C5H6N2S5 [P-1] by r2SCAN+D3(BJ)-ATM => minimum optical phonon frequency ω_min at the Γ point (imaginary modes negative) 35.94 cm⁻¹
2H beta-CuCNS by WC => hole conductivity effective mass (directional harmonic mean) 0.693 m_0
Zr3NbAl2N2 [P3m1] by PBEsol+DMFT => maximum PM-phase persistent d-shell moment 0.095 μB, largest instantaneous d-shell moment m_inst 1.700 μB, quasi-particle mass in units of the bare band mass 1.031
Na2SeCl2Br4 [I4/m] by PBEsol => hole conductivity effective mass (directional harmonic mean) 0.969 m_0
aluminium diboride [P6/mmm], +3% strain along the [11-20] axis, no transverse cell relaxation by v2-sregTM => density of states within about 0.2 eV of the Fermi energy 0.122 states/eV per atom
C38H40Cl6N6O2S2 [P-1], at a pressure of 0.5 GPa by LDA (remark: doubtful: the cell isn't fully relaxed) => calculated lowest direct bandgap 0.531 eV
SnMgSSe, 2D form, in-plane εxx = εyy = +0.75% by HSE06 (remark: doubtful) => E_vac − E_CBM 4.07 eV
Pb2H3Cl [P-3m1] by PET-OMat-S (machine-learned potential) => volume 17.1 Å³ per atom